| Crystal | System | Method | Remark | Result |
|---|---|---|---|---|
| free-standing HfO2 slab (parent phase: polar orthorhombic Pca21, orientation: (001), cation layers: 6) | polar axis c, with 2 H2O taken up on each face and 1 × (H⁺ taken off on the positive face and H⁺ added on the negative face) per 26 Å² cell | r2SCAN+rVV10 | not checked against measurements; sensitive to the arrangement of H; the k-mesh can miss a band edge | electron affinity (from the bulk band edge, polarization's positive face) 1.09 eV; electron affinity (from the bulk band edge, polarization's negative face) 0.32 eV |
| perovskite-type SrHfO3 with 1 Sr atom and 1 O atom removed from a cell of 8 formula units | lowest arrangement found, stress-free, space group Pm, pseudocubic axes a ≤ b ≤ c | r2SCAN+rVV10 | not checked against measurements | lattice constant a 4.070 Å; lattice constant b 4.075 Å; lattice constant c 4.089 Å; volume per formula unit 67.81 Å³; mean bond angle at the anions that join octahedra 159.9 degrees; largest deviation of a cell angle from 90° 0.4 degrees |
| interstitial Ge atom in amorphous hydrogenated silicon carbonitride, a-SiCN:H, containing 39 at.% H | charge 0, mean over cells | DFT-r2SCAN | the glass is a bond-switching model | Bader charge of Ge (at the start of migration) 0.67 e; net spin moment (at the start of migration) 0 μB; distance from Ge to its nearest atom (at the start of migration) 1.77 Å; strain energy of the glass (at the start of migration) 4.44 eV |
| the aqueous reaction NH2OH + Si(OH)3(OSiH3) → Si(OH)3(ONH2) + SiH3(OH) | undissociated molecules at 1 mol/L in pure water, no explicit solvent | PBE0-D3(BJ)/SMD//B3LYP-D4 | checked against only a few measurements | Gibbs energy of reaction at 25 °C 20.6 kJ/mol |